Within HISS, Cu on Ga's site in wurtzite GaN (P63mc) (net spin 1 μB at charge -1 and 0 μB at charge -2) (remark: such values missed their lab check) is found to have a lattice relaxation energy in charge state -1, starting from the relaxed structure of charge state -2 of 0.58 eV, a HR factor, q = -1, starting at the q = -2 geometry of 8.6, an effective phonon energy ħΩ in charge state -1, along the -1/-2 configuration coordinate of 62 meV, a lattice relaxation energy in charge state -2, starting from the relaxed structure of charge state -1 of 0.54 eV, a HR factor, q = -2, starting at the q = -1 geometry of 8.6 and an effective phonon energy ħΩ in charge state -2, along the -1/-2 configuration coordinate of 56 meV.